Simulation summary

Within DFT-r2SCAN, diffusion of the pair of substitutional Ta and a vacancy on Al sites along the Σ3 (112)[1-10] symmetric tilt grain boundary in L12 Al3Sc (remark: not checked against measurements) is found to have a point-defect segregation energy from bulk Al3Sc (negative if exothermic) of -1.76 eV.